Calculated properties

TiN(100) (clean surface), reaction Mo(CO)6 → Mo(CO)5* + CO* at a full inhibitor layer of ethanol (bound by EtOH → C2H5O* + ½ H2; 6.7 per nm²), lateral cell area: 1.78 nm²
functional: r²SCAN+rVV10
remark: not checked against measurements; from a constrained structure, not a true saddle; its electronic state is in doubt
activation energy Ea referenced to the adsorbed state: 1.86 eV